With r2SCAN, we obtain for Bi substituting for Sn in SnSi2Ge3 in P21 (1 in 4) (remark: doubtful) a substitution energy of 1.04 eV.
With HSE06+D3, we obtain for ZrTiHfS₃Se₃ in R3, #146 a ρ of 5.181 g cm⁻³, a nearest-neighbor distance averaged over all atoms of 2.500 Å, a lattice parameter a of 6.272 Å, a lattice parameter c of 18.36 Å, an average distance between Hf and its 6 nearest neighbours of 2.585 Å and an average distance between Ti and its 6 nearest neighbours of 2.501 Å.
With PBEsol+DMFT, we obtain for VCu5Al2 in Pmmm a largest long-lived d-shell local moment in the paramagnetic state of 1.516 μB and a largest instantaneous d-shell magnetic moment of 2.402 μB.
Calculations on a neutral Zr vacancy (site 3 of 3) in Zr3Ta2AlC2 in P3m1 (32-atom cell, from the pure elements) with r2SCAN yield a formation energy of 4.48 eV.
Calculations on I-site Se (site 2 of 2) in ordered NaBr₀.₂I₀.₈ in I4/mmm, #139 (substituted fraction x = 1/12) with GAM yield a total spin magnetic moment of the cell of 1 μB and a largest local magnetic moment (spin contribution) of 0.445 μB.
Calculations on the (101̄0) facet of SnAs in P6₃/mmc, #194 (3.4 Å thick film) with r2SCAN yield a nearest-neighbor distance averaged over all atoms of 2.780 Å, a z_max − z_min of the slab's atomic positions of 1.631 Å and a minimum interatomic distance of 2.780 Å.
Calculations on Ni3Sn-type InTi₃ with HISS (remark: doubtful: the average over energy may be far from the value at the Fermi level itself, and can even change the other way) yield an electronic DOS in a window of about ±0.4 eV centered on the Fermi energy of 0.674 states/eV per atom.
Calculations on the (0001) facet of Nb₃Se₄ in P6₃/m, #176 (8.6 Å thick film) with vdW-DF-C09 yield an electronic DOS in a window of about ±0.2 eV centered on the Fermi energy of 0.816 states/eV per atom.